Hg3AlTe3Br3 (R3) by derived from HSE06 and from an estimate of the branch point (r2SCAN+rVV10) -> shifted branch-point energy relative to the conduction band minimum -0.88 eV
pyrochlore Tl2Ge2O7 by derived from HSE06 and from an estimate of the branch point (r2SCAN) -> shifted branch-point energy relative to the conduction band minimum 1.560 eV